DFT results

## Ba3Pb5O8 [I4mm]
SevenNet-0+D3(BJ) (machine-learned potential) results
remark: doubtful: the cell and its end members may not have kept one structure
mixing energy relative to PbO and BaO in the P4/nmm structure: -14.00 meV/atom